- Rb₂AgRuF₆ [#225]: LDA calculated bandgap energy 0.00 eV
- C₁₂H₁₆CdN₂S₈ [#12], biaxially strained by -1.6% in the (010) plane: HSE06+D3(BJ) (remark: doubtful) harmonic average of the effective mass of holes over crystal directions 2.959 m_e
- Mo4Al3 [Fmmm]: EAM (force field) (remark: doubtful: it relaxed to a cell whose proportions differ from the given one's by over 8%) GH 43.54 GPa, Hill-averaged Young's modulus 115.0 GPa, Poisson's ratio from the Hill-averaged bulk and shear moduli 0.320, longitudinal wave velocity of the polycrystalline aggregate 4.989 km s⁻¹, S-wave velocity of the polycrystalline material 2.566 km s⁻¹, Debye characteristic temperature from elastic data 334.9 K
- YbScRh₂Te₂ [#115], biaxially strained by +1% in the (001) plane: r2SCAN V/N 21.8 Å3/atom
- Mn2Fe3GaS8 [R-3m]: PBEsol formation energy per atom -0.52 eV atom⁻¹
- CoNi4Cu2 [C2/m]: EAM (force field) GH 77.00 GPa, Hill-averaged Young's modulus 199.6 GPa, Poisson's ratio from the Hill-averaged bulk and shear moduli 0.296, longitudinal wave velocity of the polycrystalline aggregate 5.457 km s⁻¹, S-wave velocity of the polycrystalline material 2.937 km s⁻¹, Debye characteristic temperature from elastic data 436.5 K
- Rb₂Sc₂Bi₂Se [#139]: optPBE-vdW density of states N(E) averaged over approximately EF ± 0.2 eV 0.269 states/eV per atom
- Fe2PdMn6 [C2/m]: MACE-MPA-0 (machine-learned potential) (remark: not the ground state) V/N 12.0 Å3/atom
- Ag₂HgGeSe₂Te₂ [#1], P1 ordered phase, 50% dissimilar pairs: vdW-DF-cx (remark: doubtful: it includes the strain energy of another functional's geometry) ΔE vs. C2 order 62.14 meV per atom
- Co₆Pd₅Ni [#71]: PBEsol (remark: doubtful: it relaxed to a cell whose proportions differ from the given one's by over 8%) density of states N(E) averaged over approximately EF ± 0.4 eV 1.194 states/eV per atom, spin polarization near the Fermi level -73.17 %, maximum atom-resolved spin moment 1.873 μ_B
- Ti₂W₇ [#164]: r2SCAN ρ 16.07 g/cm^3, mean nearest-neighbour (NN) spacing 2.697 Å, cell length a 4.487 Å, lattice parameter c 8.193 Å, average of the 14 shortest interatomic distances from the Ti site 2.923 Å
- Sn₃ZnS₄ [#166]: r2SCAN+SOC (remark: doubtful: it includes the strain energy of another functional's geometry) formation energy per atom -0.42 eV atom⁻¹
- Ir3Ge7-type Mo₃Sb₇: PBEsol density of states N(E) averaged over approximately EF ± 0.4 eV 0.838 states/eV per atom
- Ba₂CoPtN [#123], under 6 GPa pressure: OFR2 magnetic moment 0.00 μ_B/atom
- UNiSb2 [P4/nmm]: PET-OMat-S (machine-learned potential) (remark: not the ground state) V/N 21.6 Å3/atom
- Si₂C₃ [#74], biaxially strained by +1.6% in the (010) plane: r2SCAN+D3(BJ) (remark: doubtful: the k-mesh, or the interpolation on it, may be too coarse) density of states N(E) averaged over approximately EF ± 0.2 eV 0.208 states/eV per atom
- AgAuAl [Cmcm]: PBEsol density of states N(E) averaged over approximately EF ± 0.4 eV 0.244 states/eV per atom, ΔE vs. Fmm2 order -12.51 meV per atom
- K2MgPbI6 [Fm-3m]: PET-OMAD-S (machine-learned potential) formation energy per atom -1.14 eV atom⁻¹
- SrSn₃Ti₄O₁₂ [#38], uniaxially strained by -0.5% along [010]: SG4 calculated bandgap energy 1.24 eV
- TiNbAs [P4/nmm], on the lattice of TiNbSb: r2SCAN mean nearest-neighbour (NN) spacing 2.844 Å, average of the 10 shortest interatomic distances from the As site 2.916 Å
- ordered RhI₂.₅Br₀.₅ [#8]: DD-r2SCANH+SOC calculated Eg^dir 1.946 eV
- Sn₄SeS₃Te₄ [#8], shear strain of +3.6% between the [010] and [100] directions: vdW-DF-cx calculated bandgap energy 0.00 eV
- Sr₂RhCdN [#123], in the unit cell of Sr₂RhZnN: r2SCAN bulk modulus B 77 GPa
- Ga₂AsTe [#194]: PBEsol bulk modulus B 69 GPa